ordered ZnHf0.5Ti0.5N2 (space group Pc)
functional: r2SCAN
volume: 12.0 Å³/atom

ScRu3C (space group Pm-3m)
functional: r2SCAN
shear modulus: 152 GPa
Young's modulus: 380 GPa